First-principles data

| formula | space group | case | functional | remark | result |
|---|---|---|---|---|---|
| hexagonal BN | - | pair made of substitutional oxygen on the nitrogen site and a vacancy on the boron sublattice, at the measured lattice, charge -1, C2v symmetry, atom: the defect's O, with 2 B as neighbours | HSE | - | ω<sub>E</sub> (stiffest axis, all other atoms clamped) 997 cm^-1 |
| GaSb | - | pair made of substitutional beryllium on the gallium site and a hydrogen interstitial, charge 0, C3v symmetry, atom: the defect's H, with 1 Be and 1 Sb as neighbours | r²SCAN | - | ω<sub>E</sub> (stiffest axis, all other atoms clamped) 1819 cm^-1 |
| alpha-Al<sub>2</sub>O<sub>3</sub> | R-3c, rhombohedral | pair made of substitutional carbon on the aluminum site and substitutional carbon on the oxygen site, charge 0, C1 symmetry, atom: the other of the defect's two C, with 1 C and 2 O as neighbours | r²SCAN | - | ω<sub>E</sub> (stiffest axis, all other atoms clamped) 1265 cm^-1; ν̃_E (intermediate-stiffness axis, all other atoms fixed) 935 cm^-1; lowest principal Einstein frequency of the atom with the rest of the lattice held fixed 676 cm^-1 |
| wurtzite ZnO | P63mc | F on O's site next to N on O's site, charge +1, Cs symmetry, atom: the defect's N, with 4 Zn as neighbours | r²SCAN | - | ω<sub>E</sub> (stiffest axis, all other atoms clamped) 600 cm^-1; ν̃_E (intermediate-stiffness axis, all other atoms fixed) 506 cm^-1; lowest principal Einstein frequency of the atom with the rest of the lattice held fixed 431 cm^-1 |
| ZnSe | - | pair made of a vacancy on the selenium sublattice and a hydrogen interstitial, charge -1, C2v symmetry, atom: the defect's H, with 2 Zn as neighbours | r²SCAN | the cell may be too small | ω<sub>E</sub> (stiffest axis, all other atoms clamped) 1394 cm^-1; ν̃_E (intermediate-stiffness axis, all other atoms fixed) 668 cm^-1; lowest principal Einstein frequency of the atom with the rest of the lattice held fixed 578 cm^-1 |
| C | Fd-3m | Al on C's site next to B on C's site, charge +1, nearly C3v symmetry, atom: the defect's B, with 3 C and 1 Al as neighbours | r²SCAN | - | ω<sub>E</sub> (stiffest axis, all other atoms clamped) 1022 cm^-1; ν̃_E (intermediate-stiffness axis, all other atoms fixed) 1011 cm^-1; lowest principal Einstein frequency of the atom with the rest of the lattice held fixed 881 cm^-1 |
| ordered Hf<sub>0.5</sub>Zr<sub>0.5</sub>O<sub>2</sub> | Pc, monoclinic | pair made of substitutional titanium on the hafnium site and a hydrogen interstitial, polar orthorhombic phase, Hf and Zr in alternate (001) planes, charge -3, C1 symmetry, atom: the defect's H, with 1 Zr, 1 Hf and 5 O as neighbours | r²SCAN | - | ω<sub>E</sub> (stiffest axis, all other atoms clamped) 1533 cm^-1; ν̃_E (intermediate-stiffness axis, all other atoms fixed) 1356 cm^-1; lowest principal Einstein frequency of the atom with the rest of the lattice held fixed 1027 cm^-1 |
| 4H-SiC | - | pair made of substitutional phosphorus on the carbon site and a vacancy on the carbon sublattice, 4H polytype, charge +1, Cs symmetry, atom: the defect's P, with 4 Si as neighbours | RPBE at r²SCAN's lattice | - | ω<sub>E</sub> (stiffest axis, all other atoms clamped) 457 cm^-1 |
| AlN | - | pair made of substitutional oxygen on the nitrogen site and substitutional zirconium on the aluminum site, charge -2, C1 symmetry, atom: the defect's O, with 3 Al and 1 Zr as neighbours | r²SCAN | - | ω<sub>E</sub> (stiffest axis, all other atoms clamped) 684 cm^-1; ν̃_E (intermediate-stiffness axis, all other atoms fixed) 608 cm^-1; lowest principal Einstein frequency of the atom with the rest of the lattice held fixed 399 cm^-1 |
| baddeleyite (ZrO<sub>2</sub>) | - | substitutional chlorine on the oxygen site, charge -1, at a 3-fold site of O, C1 symmetry, atom: the defect's Cl, with 3 Zr and 8 O as neighbours | HSE06 at r²SCAN's lattice | - | ω<sub>E</sub> (stiffest axis, all other atoms clamped) 430 cm^-1 |
| bixbyite Y<sub>2</sub>O<sub>3</sub> | - | pair made of substitutional zirconium on the yttrium site and a hydrogen interstitial, charge 0, C1 symmetry, atom: the defect's H, with 4 Y and 6 O as neighbours | r²SCAN | - | ω<sub>E</sub> (stiffest axis, all other atoms clamped) 1158 cm^-1; ν̃_E (intermediate-stiffness axis, all other atoms fixed) 1097 cm^-1; lowest principal Einstein frequency of the atom with the rest of the lattice held fixed 914 cm^-1 |
| cubic In<sub>2</sub>O<sub>3</sub> | - | pair made of the oxygen self-interstitial and the oxygen self-interstitial, charge -2, C1 symmetry, atom: the defect's O nearest to O, with 1 O and 2 In as neighbours | r²SCAN | - | ω<sub>E</sub> (stiffest axis, all other atoms clamped) 676 cm^-1; ν̃_E (intermediate-stiffness axis, all other atoms fixed) 512 cm^-1; lowest principal Einstein frequency of the atom with the rest of the lattice held fixed 208 cm^-1 |